PET-OMat-S (machine-learned potential) gives AlCuPt2 (I4/mmm) a C44 of 85.54 GPa, a Voigt-Reuss-Hill Poisson ratio ν_VRH of 0.333, a longitudinal wave velocity of the polycrystalline aggregate of 4.518 km s⁻¹, a speed of sound (shear waves, polycrystal) of 2.259 km s⁻¹ and a Debye temperature from elastic constants of 312.4 K.